{"formula": "Ba6Se3Te2S", "sg": "C2/m", "xc": "WC", "remark": "doubtful: it includes the strain energy of another functional's geometry", "ΔE_mix vs. P4/mmm Ba₂SeTe and P4/mmm Ba₂SeS [meV atom⁻¹]": -1.377}